Computed values

Crystal  Symmetry  Case  Functional  Remark  Result
Al3P2As  Imm2  +2% uniaxial strain along [001]  GFN1-xTB (tight binding)  -  total energy per atom referenced to zero strain 1.732 meV per atom; applied uniaxial stress (σ > 0 for tension) 1.324 GPa
WZrC  No. 156  -  SevenNet-0 (machine-learned potential)  without LO-TO splitting  maximum zone-center phonon frequency (no LO-TO splitting) 536 cm^-1